DFT results

We ran B2GP-PLYP-D3(BJ)//ωB97X-D3(BJ) on GeCl3⁻ formation from gaseous Ge(GeH3)Cl3 by electron-induced dipolar dissociation with loss of GeH3⁺ (remark: not checked against measurements) and found that its thermochemical threshold Eth(0 K) is 7.06 eV.
When CH3CH(a) → CH3(a) + CH(a) on the iridium (211) surface is calculated with r²SCAN+rVV10//rev-vdW-DF2 (remark: not checked against measurements), the energy change of the surface reaction, each species adsorbed on its own is -0.50 eV.